HSE06-D3(BJ)//r2SCAN+rVV10 gives the reaction O-SiH(NMe2)2* + H2O2 → O-Si(NMe2)2(OH)* + H2O (oxidant's insertion; following O-H* + SiH(NMe2)3 → O-SiH(NMe2)2* + HNMe2; the grafted Si is bonded to one O of the surface) on hydroxylated (101) surface of α-cristobalite SiO2, 4.9 OH nm⁻², all single silanols (1.63 nm² surface cell) (remark: not checked against measurements) an activation barrier (from the adsorbed state) of 1.23 eV, a transition-state energy (relative to the separated reactants) of 0.55 eV and a reverse barrier (from the adsorbed products) of 5.89 eV.
rev-vdW-DF2 gives SiHCl3 adsorbed on Si-terminated C54-TiSi2(111) (remark: this method missed its lab check on binding energies; an adsorbed state has a lower form, perhaps behind a barrier; a pose with a barely broken bond is lower; some starts fell apart, so it may be short-lived) a harmonic free energy of adsorption at 10 Pa (200 °C) of 0.82 eV, a harmonic free energy of adsorption at 10 Pa (300 °C) of 1.05 eV and a harmonic free energy of adsorption at 10 Pa (400 °C) of 1.28 eV.
r2SCAN-D4//ωB97X-D3(BJ) predicts that the dissociative attachment process e + GaBr3(CO) → Br⁻ + GaBr2(CO) in the gas phase (remark: not checked against measurements) has a thermochemical threshold energy at 0 K of 0.29 eV.
r2SCAN+rVV10 gives octafluorocyclobutane adsorbed on amorphous InGaZnO4 with 6.9 OH per nm² (intact molecule, surface coverage 0.86 nm^-2) (remark: one small patch, and a learned potential made the glass; the surface is metastable, as it has a lower form) a deformation energy of the surface of 0.01 eV, a deformation energy of the adsorbate of 0.01 eV, an interaction energy of the deformed adsorbate and surface of -0.60 eV and a nonlocal dispersion term of the adsorption energy of -0.33 eV.
ωB97M-V/SMD//B3LYP-D4 with no outer waters gives CH4N2O in aqueous solution (singlet; ligand, in any protonation state: urea) an intrinsic atomic orbital charge on the most negative donor atom of -0.74 e and an intrinsic atomic orbital charge on the most positive H of 0.345 e.
LDA gives wurtzite-structure AlN with 8.33% of its cation sites occupied by Gd ((0001) film, -3% biaxial strain, one Al44Gd4N48 SQS) (remark: not checked against measurements) a lattice constant a of 3.057 Å and a lattice constant c of 5.106 Å.
r2SCAN+rVV10 predicts that the removal of one surface atom as Al(g) on O/Al(110) with 2.2 O atoms nm⁻² adsorbed on the originally clean surface (0.90 nm² surface cell) (remark: not checked against measurements; an upper bound) has a removal energy (at the easiest site found, with any ligands taken from the surface) of 4.17 eV.
r2SCAN+rVV10//rev-vdW-DF2 predicts that the reaction BH2Br* → BHBr* + H* on Mo(110) (remark: not checked against measurements) has a reaction energy (each species adsorbed separately) of -0.07 eV.